DFT results

formula; case; theory; remark; ¹⁷O quadrupole coupling C_Q (eQV_zz/h) [MHz]
InGaZnO4 in a low-density amorphous state at 4.75 g/cm³; "O atom (bonded to 3 In and 1 Ga; to 2 In and 1 Ga without the defect; 3.90 Å from the defect) at an O vacancy (charge 0; the missing O was bonded to 3 In; nearest metals In at 1.9 Å, In at 2.1 Å, In at 2.4 Å, Ga at 3.3 Å and Ga at 3.6 Å)"; LAK on r2SCAN geometries; "such values missed their lab check; a learned potential made the glass"; 2.99
amorphous InGaZnO_x (In/Ga/Zn molar ratio 3/1/2); O atom (bonded to 2 In and 2 Zn at 1.98 to 2.17 Å), quenched structure 3, no defects; LAK on r2SCAN geometries; "such values missed their lab check; a learned potential made the glass"; -2.69